Simulation summary

crystal, functional, remark, thermochemical threshold at 0 K [eV]
the gas-phase dissociative electron attachment e⁻ + SbMe2(NEt2) → SbMe(NEt2) + CH3⁻, ωB97M-V//ωB97X-D3(BJ), not checked against measurements, 2.39